Calculated properties

[optB86b-vdW] Cd4SSeTe2 in Pm, at 4 GPa: calculated band gap = 0.15 eV
[DFT (LDA)] hexagonal NbRh2 in P6422, at 4.5 GPa: density of states within about 0.2 eV of the Fermi level = 0.906 states/eV per atom
[LAK] monoclinic ordered Zn2Sn0.5Si0.5O4 in C2/m (remark: doubtful: it includes the strain energy of another functional's geometry): formation energy = -1.99 eV/atom
[LAK] germanium monoselenide, two-dimensional (2D) nanosheet: electron effective mass = 0.33 m_e
[rev-vdW-DF2] L12 LiAl3: density of states within about 0.2 eV of the Fermi level = 0.314 states/eV per atom, mean Fermi velocity = 12.00 10⁵ m/s
[DFT-PBE] trigonal Ru3SiGe4 in P3m1 (remark: doubtful: it includes the strain energy of another functional's geometry): formation energy = 0.09 eV/atom
[optB86b-vdW] NbAl in Cmme (remark: doubtful: it relaxed to a cell whose proportions differ from the given one's by over 8%): calculated band gap = 0.00 eV
[DFT (LDA)] hexagonal CdSiS2 in P-6m2: lowest optical phonon at the zone centre (negative if imaginary) = 41.22 cm⁻¹
[RPBE] trigonal TiTaW2N4 in P3m1: density of states within about 0.2 eV of the Fermi level = 0.496 states/eV per atom
[PET-MAD-S 1.6+D3(BJ) (machine-learned potential)] tetragonal BaZnSbF in P4/nmm, on the lattice of BaZnAsF: bulk modulus = 81 GPa
[DFT-PBE] GaY2As3 in Cmcm, at 6 GPa: lattice constant a = 4.314 Å, lattice constant b = 25.17 Å, lattice constant c = 5.666 Å, density = 5.099 g/cm³, mean distance to the nearest neighbour = 2.584 Å
[DFT-PBEsol] orthorhombic ordered Mg0.8Cd0.2O in Immm, at 4 GPa: lowest optical phonon at the zone centre (negative if imaginary) = 107.7 cm⁻¹